Simulation summary

We ran r2SCAN+rVV10 on NaS₃Tl (Cm) and found that its magnetic moment per atom is 0.00 μ_B/atom.